DFT results

PBEsol ΔSCF on r2SCAN+rVV10 geometries predicts that a C atom (bonded to H and 2 C; one of 3 alike) of intact adsorbed pyridine on buckled-dimer Si<sub>0.5</sub>Ge<sub>0.5</sub>(100)p(2×2) surface without adsorbates (at a coverage of 0.82/nm²) (remark: one random arrangement of the alloy; less sure, as electrons probably drifted into a level that the hole pulls down) has a C 1s binding energy (referenced to the vacuum level of the adsorbate-free surface, calibrated to one measured line) of 290.34 eV.
HSE06 ΔSCF on r2SCAN+rVV10 geometries gives a C atom (in C7H18NSi, which has no bond to the surface; bonded to 3 H and Si; one of 3 alike) of reacted trimethyl(pyrrolidino)silane (turned into C7H18NSi (with H from the slab, with no bond to the surface)) on amorphous SiO2 with 4.1 OH per nm² (coverage 0.69 per nm²) (remark: its lab check passed, but had no case like this; one small patch, and a learned potential made the glass; the surface is metastable, as it has a lower form; other products may be lower) a C 1s binding energy (referenced to the vacuum level of the adsorbate-free surface, calibrated to one measured line) of 290.47 eV.
RPBE ΔSCF on r2SCAN+rVV10 geometries gives a C atom (in C5H14AlO; bonded to H, O and 2 C) of reacted AlMe2(OiPr) (turned into C5H14AlO (with H from the slab, on O)) on O-terminated TiN(111) (1 ML of O on the sites of the next N layer, with H on one third of the O atoms) (at a coverage of 1.08/nm²) (remark: its lab check passed, but had no case like this; an idealized termination; other products may be lower; the hole is probably overscreened in this small cell) a C 1s binding energy (referenced to the Fermi level, calibrated to one measured line) of 287.86 eV.
RPBE ΔSCF on r2SCAN+rVV10 geometries gives a C atom (bonded to 3 H and N; one of 6 alike) of intact adsorbed HfCp(NMe2)3 on Ru(0001) (clean surface) (at a coverage of 0.99/nm²) (remark: its lab check passed, but had no case like this) a C 1s binding energy (referenced to the Fermi level, calibrated to one measured line) of 285.52 eV.
r2SCAN ΔSCF on r2SCAN+rVV10 geometries gives a C atom (bonded to 3 H and C) of intact adsorbed acetic acid on clean β-Si<sub>3</sub>N<sub>4</sub>(0001) surface (at a coverage of 0.67/nm²) (remark: its lab check passed, but had no case like this; the surface is metastable, as it has a lower form; at best metastable, as a reacted form is lower) a C 1s binding energy (referenced to the vacuum level of the adsorbate-free surface, calibrated to one measured line) of 290.40 eV.
PBEsol ΔSCF on r2SCAN+rVV10 geometries predicts that a C atom (bonded to H and 2 C, and to Rh of the surface; C-C 1.44 to 1.46 Å, C-surface Rh 2.20 Å) of intact adsorbed Ru(EtCp)2 on Rh(111) (clean surface) (at a coverage of 1.01/nm²) (remark: its lab check passed, but had no case like this; partly dissociated, with a bond stretched by over 18%) has a C 1s binding energy (referenced to the Fermi level, calibrated to one measured line) of 284.14 eV.
PBEsol ΔSCF on r2SCAN+rVV10 geometries predicts that a C atom (in C2H5; bonded to 2 H and C, and to Si of the surface) of reacted GaEt3 (split into C4H10ClGa (with Cl from the slab, with no bond to the surface) and C2H5 (on Si)) on Si(100)-(2×1), with one Cl on each dimer atom (coverage 0.85 per nm²) (remark: its lab check passed, but had no case like this; other products may be lower) has a C 1s binding energy (referenced to the vacuum level of the adsorbate-free surface, calibrated to one measured line) of 289.21 eV.
r2SCAN ΔSCF on r2SCAN+rVV10 geometries predicts that a C atom (in C6H15O3Si; bonded to 2 H, O and C; one of 3 alike) of reacted Si(OEt)4 (split into C6H15O3Si (on Mo and O) and C2H5O (on Mo)) on Mo(110)-(2×1)-O (θ = 1/2, 3-fold hollow sites) (at a coverage of 0.89/nm²) (remark: its lab check passed, but had no case like this; other products may be lower; the hole is probably overscreened in this small cell) has a C 1s binding energy (referenced to the Fermi level, calibrated to one measured line) of 286.73 eV.
HSE06 ΔSCF on r2SCAN+rVV10 geometries gives a C atom (in C11H24HfN3; bonded to 3 H and N; one of 6 alike) of reacted HfCp(NMe2)3 (turned into C11H24HfN3 (with H from the slab, on O)) on surface-hydroxylated m-ZrO<sub>2</sub>(-111) (4.5 OH_br/nm²) (at a coverage of 0.75/nm²) (remark: its lab check passed, but had no case like this; other products may be lower) a C 1s binding energy (referenced to the vacuum level of the adsorbate-free surface, calibrated to one measured line) of 290.06 eV.
r2SCAN ΔSCF on r2SCAN+rVV10 geometries gives a C atom (bonded to 2 H, C and Al, and to Al of the surface) of intact adsorbed AlEt3 on Al<sub>2</sub>O<sub>3</sub>(0001) (α phase, clean surface) (at a coverage of 0.73/nm²) (remark: its lab check passed, but had no case like this; at best metastable, as a reacted form is lower) a C 1s binding energy (referenced to the vacuum level of the adsorbate-free surface, calibrated to one measured line) of 289.13 eV.
HSE06 ΔSCF on r2SCAN+rVV10 geometries predicts that a C atom (bonded to 3 H and N; one of 6 alike) of intact adsorbed ZrCp(NMe2)3 on hydroxylated monoclinic HfO2(-111), with 2.3 terminal OH and 2.3 bridging OH per nm² (coverage 0.76 per nm²) (remark: its lab check passed, but had no case like this) has a C 1s binding energy (referenced to the vacuum level of the adsorbate-free surface, calibrated to one measured line) of 290.89 eV.
RPBE ΔSCF on r2SCAN+rVV10 geometries gives a C atom (bonded to 3 H and In; one of 3 alike) of gaseous trimethylindium (InMe3) (gas phase, single molecule) (remark: its lab check passed, but lacked some of these elements) a C 1s binding energy (referenced to the vacuum level, calibrated to one measured line) of 289.33 eV and a C 1s core-level shift with respect to C bound to 4 H atoms in gaseous CH<sub>4</sub> of -1.51 eV.
PBEsol ΔSCF on r2SCAN+rVV10 geometries predicts that a C atom (bonded to 3 H and N; one of 4 alike) of intact adsorbed SiMe2(NMe2)2 on Co(0001) (clean surface) (at a coverage of 1.19/nm²) (remark: its lab check passed, but had no case like this; the hole is probably overscreened in this small cell) has a C 1s binding energy (referenced to the Fermi level, calibrated to one measured line) of 285.70 eV.
PBEsol ΔSCF on r2SCAN+rVV10 geometries predicts that a C atom (in C4H10AlO; bonded to 3 H and Al) of reacted AlMe2(OiPr) (split into C4H10AlO (on W) and CH3 (on W)) on W(110) (clean surface) (at a coverage of 0.88/nm²) (remark: its lab check passed, but had no case like this; other products may be lower; a charge-transfer final state, so the main line may lie higher) has a C 1s binding energy (referenced to the Fermi level, calibrated to one measured line) of 283.76 eV.
RPBE ΔSCF on r2SCAN+rVV10 geometries gives a C atom (bonded to 2 H, N and C; one of 6 alike) of gaseous (tert-butylimido)tris(diethylamido)tantalum (Ta(NtBu)(NEt2)3) (gas phase, single molecule) (remark: its lab check passed, but lacked some of these elements) a C 1s binding energy (referenced to the vacuum level, calibrated to one measured line) of 290.60 eV and a C 1s core-level shift with respect to C bound to 4 H atoms in gaseous CH<sub>4</sub> of -0.24 eV.
PBEsol ΔSCF on r2SCAN+rVV10 geometries gives a C atom (bonded to O, and to Co of the surface) of intact adsorbed CO on pristine CoSi<sub>2</sub>(111) terminated by a complete Si–Co–Si triple layer (at a coverage of 0.91/nm²) (remark: its lab check passed, but had no case like this) a C 1s binding energy (referenced to the Fermi level, calibrated to one measured line) of 286.05 eV.
PBEsol ΔSCF on r2SCAN+rVV10 geometries predicts that a C atom (in C4F3; bonded to F and C, and to Si of the surface) of reacted hexafluorobutadiene (split into C4F3 (on Si and Ti) and 3 × F (on Ti)) on clean (001)-oriented C54 TiSi<sub>2</sub> surface (at a coverage of 0.64/nm²) (remark: its lab check passed, but had no case like this; the thin slab distorts; the surface is metastable, as it has a lower form; other products may be lower) has a C 1s binding energy (referenced to the Fermi level, calibrated to one measured line) of 285.26 eV.
r2SCAN ΔSCF on r2SCAN+rVV10 geometries predicts that a C atom (bonded to 3 H and Al; C-Al 1.97 Å) of intact adsorbed AlMe3 on amorphous InGaZnO<sub>4</sub> with a surface OH density of 6.9 nm⁻² (at a coverage of 0.86/nm²) (remark: its lab check passed, but had no case like this; one small patch, and a learned potential made the glass; the surface is metastable, as it has a lower form; at best metastable, as a reacted form is lower) has a C 1s binding energy (referenced to the vacuum level of the adsorbate-free surface, calibrated to one measured line) of 287.68 eV.
HSE06 ΔSCF on r2SCAN+rVV10 geometries predicts that a C atom (in C4H12NSi; bonded to 3 H and Si; one of 2 alike) of reacted SiMe3(NMe2) (split into C4H12NSi (on Ga and N) and CH3 (on Ga)) on clean GaN(10-10) (at a coverage of 1.01/nm²) (remark: its lab check passed, but had no case like this; other products may be lower) has a C 1s binding energy (referenced to the vacuum level of the adsorbate-free surface, calibrated to one measured line) of 289.35 eV.
PBEsol ΔSCF on r2SCAN+rVV10 geometries gives a C atom (bonded to 3 H and O) of gaseous methoxo(methyl)bis(methylcyclopentadienyl)hafnium (Hf(MeCp)2Me(OMe)) (gas phase, single molecule) (remark: its lab check passed, but lacked some of these elements) a C 1s binding energy (referenced to the vacuum level, calibrated to one measured line) of 291.71 eV and a C 1s core-level shift with respect to C bound to 4 H atoms in gaseous CH<sub>4</sub> of 0.87 eV.